{"compound": "gaseous In(OSiH3)", "system": "name: (siloxo)indium", "method": "G0W0@ωB97X-D3(BJ)//ωB97X-D3(BJ)", "remark": "not checked against measurements", "vertical ionization energy from occupied level 2 (counted from the HOMO, degenerate levels as one) [eV]": 10.5, "vertical ionization energy from occupied level 3 (counted from the HOMO, degenerate levels as one) [eV]": 12.7, "vertical ionization energy from occupied level 4 (counted from the HOMO, degenerate levels as one) [eV]": 14.1, "vertical ionization energy from occupied level 5 (counted from the HOMO, degenerate levels as one) [eV]": 17.3, "vertical ionization energy from occupied level 6 (counted from the HOMO, degenerate levels as one) [eV]": 24.7, "vertical ionization energy from occupied level 7 (counted from the HOMO, degenerate levels as one) [eV]": 28.8}